Calculated properties

Calculations on gaseous NbF2 (name: niobium difluoride) with CCSD(T)//ωB97X-D3(BJ) (remark: not checked against measurements) yield a vertical ionization potential of 8.28 eV, an adiabatic ionization energy of 8.16 eV, a vertical electron affinity (VEA) of 1.06 eV, an AEA of 1.11 eV and a vertical detachment energy of the anion of 1.14 eV.